Calculated properties

elementary step Mo((CH₃)₃CN)2(N(CH₃)₂)2(ads) → Mo((CH₃)₃CN)2(CH₃NCH₂)(N(CH₃)₂)(ads) + H(ads) on CH₃-precovered Mo(110) (5.7 CH₃ nm⁻²), 1.75 nm² cell | optB88-vdW//rev-vdW-DF2 (remark: the same calculation in rev-vdW-DF2 missed its lab check on clean surfaces' barriers; getting through the layer probably has a higher barrier) | E_a from the adsorbed reactant 1.07 eV | energy of the activated complex relative to the reactant in the gas phase -0.06 eV
reaction Rh(cyclo[CH2CH2CHCHCH2CHCHCH])(Cp)* → Rh(Cp)* + cyclo[CH2CH2CHCHCH2CHCHCH]* on Rh(211) | rev-vdW-DF2 (remark: this method missed its lab check; an adsorbate's ring lies on the surface, and has nearly left its metal) | E_a from the adsorbed reactant 0.19 eV
the reaction C2H5* → C2H4* + H* on Al/Cu-terminated θ-CuAl2(101) | r2SCAN+rVV10//rev-vdW-DF2 (remark: the same calculation in rev-vdW-DF2 missed its lab check) | E_a from the adsorbed reactant 1.48 eV
the reaction Ru(CH2CHCHCH2)(PhEt)* → Ru(cyclo[C(CH2CH2)CHCHCHCHCH])(CH2CHCHCH2)* + H* on Ru(10-15) precovered with 11.8 H per nm², 1.69 nm² cell, PhEt: ethylbenzene | r2SCAN+rVV10//rev-vdW-DF2 (remark: the same calculation in rev-vdW-DF2 missed its lab check on clean surfaces' barriers; an adsorbate's ring lies on the surface, and has nearly left its metal) | E_a from the adsorbed reactant 1.13 eV
SiCl₄* → SiCl₃* + Cl* over Si-terminated CoSi₂(111) in the presence of 0.7 iPr-DAD per nm², 1.49 nm² cell, iPr-dad: 1,4-diisopropyl-1,4-diazabutadiene | RPBE//rev-vdW-DF2 (remark: the reactant is unbound in this method, so this means little) | E_a from the adsorbed reactant 1.40 eV
C₂H₅* → CH₃* + CH₂* on the Mo/Si-terminated tetragonal MoSi₂(110) surface | optB88-vdW//rev-vdW-DF2 (remark: the same calculation in rev-vdW-DF2 missed its lab check) | E_a from the adsorbed reactant 1.50 eV
the reaction Pt(CO)* → Pt* + CO* on Pt(111) | rev-vdW-DF2 (remark: this method missed its lab check) | E_a from the adsorbed reactant 0.58 eV
Si₃H₈(ads) → SiH₃SiHSiH₃(ads) + H(ads) on WSi₂(112) (tetragonal, Si termination, F precoverage 14.5 nm⁻²), 1.24 nm² cell | optB88-vdW//rev-vdW-DF2 (remark: the same calculation in rev-vdW-DF2 missed its lab check on clean surfaces' barriers; the surface itself rearranges; the layer rearranges into a lower form than its reference; the layer has a lower arrangement that the search missed; counts from the reactant's rearranged layer; the top may be too high, as its layer is in a higher form than the reactant's; may include a further rebuilding of the surface) | E_a from the adsorbed reactant 0.86 eV
reaction cyclo[CH2CH2CH2CHCH2CH2CHCH]* → cod* + H* on Al/Cu-terminated η2-CuAl(001) (axes b < c < a), cod: 1,5-cyclooctadiene | rev-vdW-DF2 (remark: this method missed its lab check) | E_a from the adsorbed reactant 1.51 eV
reaction Ir(hfac)(CO)2* → Ir(hfac)(CO)* + CO* on Ir(211) precovered with 7.7 NH per nm², 1.82 nm² cell, hfac: hexafluoroacetylacetonate | r2SCAN+rVV10//rev-vdW-DF2 (remark: the same calculation in rev-vdW-DF2 missed its lab check on clean surfaces' barriers; an adsorbed state may be short-lived; it may split as it lands; the top lies below the separated reactants or products) | E_a from the adsorbed reactant -0.05 eV
reaction Ni(dmap)2* → Ni(dmap)* + dmap* on Al/Ni-terminated NiAl(110) precovered with 1.8 CH3CH(CH2)CH3 per nm², 1.64 nm² cell, dmap: 1-dimethylamino-2-propoxide | RPBE//rev-vdW-DF2 (remark: the path may rise further; only an estimate, as no saddle converged; DFT didn't follow the whole path) | E_a from the adsorbed reactant 0.27 eV
reaction Ru(EtCp)2* → Ru(cyclo[C(CHCH3)CHCHCHCH])(EtCp)* + H* on Al-terminated RuAl(100) precovered with 6.2 CH3 per nm², 1.61 nm² cell | optB88-vdW//rev-vdW-DF2 (remark: the same calculation in rev-vdW-DF2 missed its lab check on clean surfaces' barriers) | E_a from the adsorbed reactant 1.66 eV | energy of the activated complex relative to the reactant in the gas phase 0.65 eV
the reaction Ta(NH2)Cp2* → TaCp2(NH)* + H* on N-terminated ε-TaN(10-11) | r2SCAN+rVV10//rev-vdW-DF2 (remark: the same calculation in rev-vdW-DF2 missed its lab check) | E_a from the adsorbed reactant 1.26 eV